DFT results

monoclinic magnesium hafnium oxide (Mg2HfO4) (C2/m)
functional: PET-OMAD-S (machine-learned potential)
remark: without LO-TO splitting
top zone-centre optical mode: 713 cm⁻¹

tetragonal cesium rubidium thallium chloride (Cs2RbTlCl4) (I4/mmm), uniaxial strain ε = +2% along [001]
functional: PBEsol
remark: without LO-TO splitting
top zone-centre optical mode: 136 cm⁻¹

tetragonal Mn-In-Al compound MnInAl (P42/mmc)
functional: r²SCAN
remark: not the ground state; doubtful; without LO-TO splitting
top zone-centre optical mode: 295 cm⁻¹

WMoCSi (Pmm2)
functional: PET-MAD-S 1.6 (machine-learned potential)
remark: without LO-TO splitting
top zone-centre optical mode: 544 cm⁻¹

cubic Ag-Cu compound Ag7Cu (Fm-3m)
functional: MACE-MPA-0 (machine-learned potential)
remark: without LO-TO splitting
top zone-centre optical mode: 165 cm⁻¹

tetragonal V-Co-Ga compound VCo3Ga2 (P4/mmm)
functional: PBEsol
remark: without LO-TO splitting
top zone-centre optical mode: 303 cm⁻¹

BiSbO3 (Pna21), +3% uniaxial strain along [100]
functional: PBEsol
remark: without LO-TO splitting
top zone-centre optical mode: 630 cm⁻¹

trigonal thallium cadmium rhodium bromide (TlCdRhBr6) (P312)
functional: HSE06
remark: without LO-TO splitting
top zone-centre optical mode: 248 cm⁻¹